Simulation summary

[MACE-MPA-0 (machine-learned potential)] Ta3NbSe10 (#8): lowest ω_opt(Γ) (< 0 if imaginary) = -46.62 1/cm
[PBEsol] alpha-LiAlO2 (R-3m), +1% biaxial strain in the (0001) plane: lowest ω_opt(Γ) (< 0 if imaginary) = 247.8 1/cm, mean electronic dielectric constant ε_∞ = 3.130
[PET-OMat-S (machine-learned potential)] Ru3Ir2Co (#164): lowest ω_opt(Γ) (< 0 if imaginary) = 70.64 1/cm
[PBEsol] Ba4Zr3SnO12 (#123), +2% (001) biaxial strain: lowest ω_opt(Γ) (< 0 if imaginary) = 49.26 1/cm
[PBE] Fe3Pb (Fm-3m): lowest ω_opt(Γ) (< 0 if imaginary) = 145.0 1/cm
[PBEsol] Hg2SSe (#160), at the lattice parameters of Cd2SSe: lowest ω_opt(Γ) (< 0 if imaginary) = 19.14 1/cm
[PBEsol] hcp indium (#194): lowest ω_opt(Γ) (< 0 if imaginary) = 41.59 1/cm
[r2SCAN] VH2 (Fm-3m), on the lattice of TiH2 (remark: doubtful): lowest ω_opt(Γ) (< 0 if imaginary) = 982.2 1/cm
[PBEsol] Li2SO4 (Fddd): lowest ω_opt(Γ) (< 0 if imaginary) = -118.2 1/cm, mean electronic dielectric constant ε_∞ = 2.560, directionally averaged long-wavelength refractive index = 1.600; vs measured: Li2SO4 (monoclinic): refractive index 1.465 (at 589 nm, single value)
[MACE-MPA-0 (machine-learned potential)] Ti3NbB4 (#6): lowest ω_opt(Γ) (< 0 if imaginary) = 200.9 1/cm
[SevenNet-l3i5 (machine-learned potential)] TiSnS4 (#74): lowest ω_opt(Γ) (< 0 if imaginary) = -48.99 1/cm
[PBEsol] MgAg2In (#225): lowest ω_opt(Γ) (< 0 if imaginary) = 86.15 1/cm